Computed values

Within DFT-PBE, GaSn [R3̄m] is found to have a calculated density of 6.481 g/cc, an average nearest-neighbor distance ⟨d_NN⟩ of 3.173 Å, a cell parameter a of 3.320 Å, a lattice constant c of 15.17 Å and a shortest distance between tin and a neighbouring atom of 3.173 Å.
TaNbN₂ [P6̄m2] (biaxially strained by -1.2% in the (0001) plane) was studied in DFT-PBEsol, where its (0001) out-of-plane strain equals 0.458 %.
Within DFT-r2SCAN, B-tantala (P = 4 GPa) is found to have a maximum distance from Ta to its first-shell neighbors of 2.141 Å and a dilatation ΔV/V of -2.913 %.
Within DFT-r2SCAN, hafnium titanate [P2₁] (+2% uniaxial strain parallel to [001]) is found to have a strain energy of 2.881 meV/atom and a uniaxial stress (tension positive) of 4.878 GPa.
GeSi2N4 [Pm] (+1% biaxial strain in the (001) plane) was studied in GFN1-xTB (tight binding) (remark: doubtful), where its electron band mass equals 0.86 m_e.
Ag₉Pd₅ [P3m1] was studied in vdW-DF-C09, where its mean atomic volume equals 16.0 Å3/atom.
Within DFT-PBE, La2FeAlO6 [R-3] is found to have a formation energy per atom of -2.78 eV per atom.
Zn₃S₂Se [P3m1] (biaxially strained by -2.4% in the (112̄0) plane) was studied in PET-MAD-S 1.6 (machine-learned potential), where its strain energy equals 9.955 meV/atom and its mean in-plane stress σ_∥ (positive = tensile) equals -3.331 GPa.
YAgTi₂O₆ [I4̄2m] was studied in DFT (LDA), where its mean atomic volume equals 10.7 Å3/atom.
Within DFT-PBEsol, gallium(III) oxide [R3m] is found to have a calculated density of 6.056 g/cc, an average nearest-neighbor distance ⟨d_NN⟩ of 1.946 Å, a cell parameter a of 3.153 Å, a lattice constant c of 17.91 Å and a shortest distance between gallium and a neighbouring atom of 1.821 Å. Experiment gives Ga2O3 (α, corundum, R-3c) a density of 6.4666 g/cm³.
Li₃Fe₃PdO₈ [R3̄m] was studied in DFT-HSE06, where its theoretical VBM–CBM gap equals 2.61 eV.
Cs₂RbTaO₈ [I4̄2m] was studied in PW91, where its electron band mass equals 1.29 m_e.